DFT results

Ag2AlGaO4 (R-3m) was studied in DFT-r2SCAN, where its bulk modulus equals 167 GPa. Nb2SSeTe2 (P3m1) was studied in rev-vdW-DF2, where its theoretical band gap equals 0.0 eV. Cd4S2SeTe (R3m) was studied in PET-OMat-S (machine-learned potential), where its shear modulus (Hill average) equals 25.75 GPa, its Young's modulus (Hill average) equals 67.58 GPa, its elastic constant C11 equals 91.49 GPa, its elastic constant C12 equals 43.48 GPa, its elastic constant C13 equals 43.77 GPa and its elastic constant C33 equals 95.42 GPa. Within DFT-PBEsol, MnCu3Al2 (P4/mmm) (remark: not the ground state) is found to have a theoretical band gap of 0.0 eV. Within DFT (LDA), Ge2Cd2SeTe3 (P3m1) is found to have a theoretical band gap of 0.0 eV. Hf3NbC2N2 (R3m) was studied in DFT-HSE06, where its density of states within about 0.2 eV of the Fermi level equals 0.253 states/eV per atom. Within DFT-r2SCAN, AlGaWO6 (P-31c) is found to have a bulk modulus of 221 GPa. Within DFT-HSE06, TaV2Rh3Ni6 (C2/m) is found to have a density of states within about 0.4 eV of the Fermi level of 0.427 states/eV per atom. CuPbSeF (P4/nmm) was studied in DFT-HSE06, where its theoretical smallest direct gap equals 2.152 eV and its hole mass (harmonic mean over directions) equals 0.769 m_e. Within HSEsol, Y3Zn2Ga (P-3m1) (+1.6% biaxial strain in the (0001) plane) is found to have a density of states within about 0.2 eV of the Fermi level of 0.610 states/eV per atom, an energy relative to the unstrained cell of 5.971 meV/atom and a mean in-plane stress, positive in tension of 2.536 GPa. Within HSE06+D3, CO14 (R-3m) is found to have an onset of strong absorption (10 per μm) of 6.761 eV, a reflectance at 589 nm of 4.257 %, a refractive index at 589 nm of 1.520, an extinction coefficient at 589 nm of 0.000, a refractive index at 193 nm of 1.776 and an extinction coefficient at 193 nm of 0.001. Within TASK, Y6AsBi3Sb2 (C2) (+3% uniaxial strain along [100], other dimensions held) is found to have a theoretical band gap of 0.0 eV. L12 Ni3Si (+2% biaxial strain in the (110) plane) was studied in DFT (LDA), where its density of states within about 0.2 eV of the Fermi level equals 0.542 states/eV per atom, its mean Fermi velocity equals 1.510 10⁵ m/s, its energy relative to the unstrained cell equals 11.66 meV/atom and its mean in-plane stress, positive in tension equals 9.057 GPa. HfZr2CrC4 (P-1) (P-1 order) was studied in PBEsol+DMFT, where its largest lasting moment of a d shell in the paramagnet equals 1.507 μB, its largest instantaneous moment of a d shell equals 2.356 μB and its mass enhancement of the quasiparticles equals 2.826. AgCu (P4/mmm) (-2.25% uniaxial strain along [110], other dimensions held) was studied in WC, where its density of states within about 0.2 eV of the Fermi level equals 0.284 states/eV per atom and its mean Fermi velocity equals 10.03 10⁵ m/s. SnGeSe2 (C2/m) was studied in DFT-HSE06, where its theoretical band gap equals 0.0 eV. Ba2Cu2BiAs (Pmmn) was studied in DFT-r2SCAN, where its energy relative to the P-6m2 order with 0% unlike pairs equals -18.78 meV/atom. NbTi2SSe5 (P3m1) was studied in r2SCAN+rVV10, where its density equals 5.261 g/cm³, its mean distance to the nearest neighbour equals 2.539 Å, its lattice constant a equals 3.505 Å, its lattice constant c equals 18.26 Å and its mean distance from the Nb site to its 6 nearest neighbours equals 2.604 Å. Within DFT-r2SCAN, Y4Ir3Au (P4/mmm) is found to have a lattice constant a of 3.397 Å, a lattice constant c of 14.37 Å, a density of 11.31 g/cm³, a mean distance to the nearest neighbour of 2.966 Å, a shortest distance from Y to its first shell of neighbours of 2.933 Å and a longest distance from Y to its first shell of neighbours of 3.468 Å. Within PET-MAD-S 1.6 (machine-learned potential), HfPd9Ga2 (P4/mmm) is found to have a shear modulus (Hill average) of 60.52 GPa, a Young's modulus (Hill average) of 160.4 GPa, an elastic constant C11 of 210.5 GPa, an elastic constant C12 of 122.2 GPa, an elastic constant C13 of 127.6 GPa and an elastic constant C33 of 203.1 GPa. Within MACE-MPA-0 (machine-learned potential), In6AlGaP8 (Amm2) is found to have an elastic Debye temperature of 312.4 K. V6RhPd (Pm-3) was studied in OFR2, where its density of states within about 0.2 eV of the Fermi level equals 1.152 states/eV per atom. Within MACE-MPA-0 (machine-learned potential), CaLa2HfO6 (R-3) is found to have a formation energy of -3.5 eV/atom. Within r2SCAN+SOC, Zr2Nb2Ge3 (C2/m) (+2.25% biaxial strain in the (001) plane) is found to have a theoretical band gap of 0.0 eV. Ca3SbBrCl2 (P4/mmm) was studied in revTPSS, where its mean electron effective mass equals 0.40 m_e. Nb2WVO8 (Cmmm) was studied in r2SCAN+rVV10 (remark: not the ground state), where its density of states within about 0.4 eV of the Fermi level equals 0.437 states/eV per atom and its spin polarisation near the Fermi level equals 2.76 %. Within DFT-HSE06, K2SeCl4I2 (I4/mmm) is found to have a theoretical smallest direct gap of 2.514 eV. Within DFT-r2SCAN, WAu5 (P-62m) is found to have a lattice constant a of 4.968 Å, a lattice constant c of 4.797 Å, a density of 18.93 g/cm³, a mean distance to the nearest neighbour of 2.808 Å, a shortest distance from Au to its first shell of neighbours of 2.747 Å and a longest distance from Au to its first shell of neighbours of 2.935 Å. Within DFT-PBEsol, In3Al2GaN5As (Cm) is found to have a density of states within about 0.4 eV of the Fermi level of 0.091 states/eV per atom. Within SCAN, Mo4AlRuN2 (P-6m2) (-1.5% uniaxial strain along [11-20]) is found to have a density of states within about 0.2 eV of the Fermi level of 0.588 states/eV per atom. Within rev-vdW-DF2, Ag2PtF6 (P-3m1) (on the lattice of K2PtF6) is found to have a mean electron effective mass of 0.51 m_e. Within optB86b-vdW, Ti6RuTeSe (P-6) is found to have a density of states within about 0.4 eV of the Fermi level of 0.986 states/eV per atom.